DFT results

N2O on Si0.5Ge0.5(100)-(2×1):Cl, one Cl on every dimer atom, intact molecule, surface coverage 0.82 nm^-2 by ωB97M-V//r²SCAN+rVV10 (remark: not checked against measurements; one random arrangement of the alloy; at best metastable, as a reacted form is lower in r2SCAN+rVV10) => Ead (negative values indicate attraction to the surface) -0.33 eV